Computed values

HgBi₂(112̄0) (P3̄m1) (9.0-Å-thick slab) was studied in DFT-PBEsol (remark: doubtful), where its workfunction equals 3.99 eV.